First-principles data

ωB97X-D3(BJ) gives Ta(CH₃O)₅ + SiH₃N(CH₃)₂ → Ta(N(CH₃)₂)(CH₃O)₄ + SiH₃OCH₃ (ligand exchange, gas phase) a length of the newly formed Ta–N bond in the first product of 1.99 Å, a MBO of the newly formed Ta–N bond in product 1 of 1.14, a Hirshfeld stockholder charge on the first product's tantalum atom of 0.84 e, a newly formed Si–O bond distance in product 2 of 1.65 Å, a Mayer bond order of the new Si-O bond in the second product of 1.13 and a q(Si) (Hirshfeld, second product) of 0.38 e.